First-principles data

Crystal & Space group & Case & Functional & Substitution energy [eV] \\
\hline
Sr2Cu2SSeF2 & P4mm, #99 & Mg substitutional on Cu (Mg_Cu), on 1 of 8 sublattice sites & DFT-PBEsol & 0.31 \\